Calculated properties

We ran PBEsol on RhTeS2 [#12] (+0.8% biaxial strain in the (001) plane) and found that its density of states within about 0.2 eV of the Fermi energy is 0.318 states/eV per atom, its mean Fermi velocity ⟨v_F⟩ is 5.862 10⁵ m/s, its strain-induced change in total energy is 1.417 meV/atom and its half-trace of the in-plane stress tensor (compression negative) is 1.339 GPa. We ran r2SCAN on Sr2SnGaSi [#6] and found that its lowest optical phonon frequency at Γ (imaginary shown as negative) is 79.95 cm-1. When ScAlSi2O7 [#5] is calculated with r²SCAN+rVV10, the cell volume per atom is 10.4 Å3/atom. When Mg5ZnO6 [P-6m2] is calculated with PET-OMat-S (machine-learned potential), the cell volume per atom is 11.5 Å3/atom. When BeZn5O6 [#157] is calculated with PET-OMat-S (machine-learned potential), the bulk elastic modulus is 137 GPa. When In2AlPSb2 [#156] is calculated with PBEsol, the lowest optical phonon frequency at Γ (imaginary shown as negative) is 32.41 cm-1. We ran HSE06 on PrAlSe2 [#6] (on the lattice of PrGaSe2) and found that its net spin moment is 0.50 Bohr magnetons per atom. We ran MACE-MPA-0 (machine-learned potential) on Zn3RhGa2 [#71] and found that its lowest optical phonon frequency at Γ (imaginary shown as negative) is 39.00 cm-1. We ran N12 on Mn5Ga [#65] and found that its cell volume per atom is 11.1 Å3/atom. When RuCu5 [#155] is calculated with PET-OMAD-S (machine-learned potential), the formation energy from the elements is 0.21 eV per atom. We ran PBEsol on Y4Au3Li [P4/mmm] (+1.2% biaxial strain in the (001) plane) and found that its density of states within about 0.2 eV of the Fermi energy is 0.703 states/eV per atom, its strain-induced change in total energy is 2.609 meV/atom and its half-trace of the in-plane stress tensor (compression negative) is 1.448 GPa. We ran r²SCAN+SOC on AuPd2In3 [P4/mmm] and found that its cell volume per atom is 18.2 Å3/atom. We ran DD-PBE0 on B4AsP3 [#215] and found that its calculated band gap E_g is 1.75 eV. When K2RbSc3S6 [Cm] is calculated with HSE06, the calculated E_g^dir is 3.452 eV. When A15 Cr3Ge is calculated with LDA, the formation energy from the elements is -0.18 eV per atom. When SrHfF6 [#225] (started as R-3) is calculated with r2SCAN, the relative energy vs. the Fm-3m polymorph is 0.00 meV/atom.